DFT results

| Compound | Space group | Case | Functional | Result |
|---|---|---|---|---|
| CrW<sub>2</sub>MoTa<sub>2</sub>N<sub>6</sub> | C2/m | - | MS-B86bl | average DOS within approximately ±0.4 eV of the Fermi level 0.383 states/eV per atom |
| Ti2FeRh2CuAl2 | P-4m2 | neutral Ti-on-Rh antisite (site 1 of 2), 32-atom cell | HSE12s | average DOS within approximately ±0.4 eV of the Fermi level 0.396 states/eV per atom; spin polarization P close to the Fermi level 18.41 %; total spin moment per cell 10.26 μ_B; maximum local spin moment 2.812 μ_B |
| Ru<sub>5</sub>Ta | C2/c | neutral antisite Ru on the Ta sublattice (Ru<sub>Ta</sub>), 36-atom supercell | AM05 | average DOS within approximately ±0.4 eV of the Fermi level 1.013 states/eV per atom |
| Nb2MoSi2 | P4/mbm | - | HSE06 | average DOS within approximately ±0.4 eV of the Fermi level 0.459 states/eV per atom |